Simulation summary

With TASK, we obtain for interstitial H near the interface of SiO2 on Si(001) under 1.5% biaxial tension (host a-SiO₂, depth from interface 1: 5.5 Å, bonded neighbors: 1 O at q = +1, 1 Si at q = -1) (remark: one site in one model; the same calculation in HSE06 missed its lab check) a transition level above valence band of Si (+1/-1) of 0.47 eV. With r²SCAN, we obtain for an O vacancy near the interface of La-doped HfO2/SiO2 on Si(001) (0.2 Å into the amorphous HfO2 from interface 2, the first interface of SiO2 with HfO2) (remark: one site in one model; a metastable level in HSE06; the same calculation in HSE06 missed its lab check) a transition level above valence band of Si (+1/0) of 0.45 eV.